First-principles data

[BEEF-vdW] Fe₃CoPtNi₃ [Fmmm], neutral Fe vacancy (V_Fe) (next to 2 Co, 2 Fe, 6 Ni and 2 Pt), 32-atom supercell: D(E) averaged from about 0.4 eV below to about 0.4 eV above EF = 0.902 states/eV per atom, near-EF spin polarization = -51.53 %, total spin magnetic moment of the cell = 45.13 μ_B, largest on-site spin moment = 2.781 μ_B
[r2SCAN+SOC] La₂Pd₃Zn₆ [P31m]: D(E) averaged from about 0.4 eV below to about 0.4 eV above EF = 0.477 states/eV per atom
[DFT (PBEsol)] YbCd2 [P63/mmc], (10-10) surface, 15.4 Å film: D(E) averaged from about 0.2 eV below to about 0.2 eV above EF = 1.727 states/eV per atom
[DFT (PBEsol)] (100)-oriented USbSe surface [P4/nmm], 4.1 Å thick layer: surface formation energy = 0.8 J/m²
[r2SCAN+D3(BJ)+SOC] (101)-oriented La₂Au₂Al surface [P4/mbm], 10.8 Å thick layer: electron work function = 2.8 eV
[r2SCAN meta-GGA] K2SrNiN6O12 [Fm-3], neutral K vacancy, 44-atom cell, from the pure elements: defect formation enthalpy ΔHf = 4.2 eV
[HSE06 hybrid DFT] Cs2MoCl4Br2 [I4/mmm], Rb substituting for Cs, 1 in 8: computed energy of the lowest unoccupied state relative to the highest occupied state = 1.400 eV, total spin magnetic moment of the cell = 8 μ_B, largest on-site spin moment = 1.717 μ_B
[MACE-MPA-0 (machine-learned potential)] ordered In₀.₂₅Al₀.₇₅N [Cmmm], Sc at the In position (Sc_In), site fraction 1/4: substitution energy = -5.0 eV
[r2SCAN meta-GGA] Zr2Ni2In [Cmmm], (100) surface, 7.8 Å film: D(E) averaged from about 0.2 eV below to about 0.2 eV above EF = 0.880 states/eV per atom
[DD-r2SCANH] KGdTe₂ [R-3m], neutral H interstitial (Hᵢ), 28-atom supercell: total spin magnetic moment of the cell = 48 μ_B, largest on-site spin moment = 7.075 μ_B
[DFT-LDA] (001)-oriented InSn₂ surface [I4/mmm], 22.1 Å thick layer (remark: doubtful: it includes the strain energy of another functional's geometry): surface formation energy = 0.5 J/m²
[EAM (force field)] Pt₅Ag₃ [Amm2]: mean atomic volume = 15 Å³ per atom